DFT results

compound  system  method  remark  result
freestanding (-101)-oriented monoclinic HfO2 (P21/c) thin film with a thickness of 8 cation layers  after adsorption of 2 H2O per 35 Å² on each of the two surfaces  r2SCAN+rVV10  not checked against measurements  mean cation q_Bader (cation layer 1 from the surface, two-face average) 2.65 e; mean cation q_Bader (cation layer 2 from the surface, two-face average) 2.65 e; mean cation q_Bader (cation layer 3 from the surface, two-face average) 2.65 e; mean cation q_Bader (cation layer 4 from the surface, two-face average) 2.65 e
free-standing (110) slab of tetragonal (P42/nmc) ZrO2 with 3 cation layers  indices in the a, b, c = 3.6, 3.6, 5.2 Å setting, adsorbate-free  r2SCAN+rVV10  not checked against measurements; the film left that phase as it relaxed, and what it became depends on the search  mean cation q_Bader (cation layer 1 from the surface, two-face average) 2.60 e; mean cation q_Bader (cation layer 2 from the surface, two-face average) 2.66 e
freestanding (010)-oriented monoclinic Hf0.5Zr0.5O2 (P21/c) thin film with a thickness of 4 cation layers  alternating Hf and Zr planes, bare surfaces  r2SCAN+rVV10  not checked against measurements; the film left that phase as it relaxed, and what it became depends on the search  mean cation q_Bader (cation layer 1 from the surface, two-face average) 2.62 e; mean cation q_Bader (cation layer 2 from the surface, two-face average) 2.65 e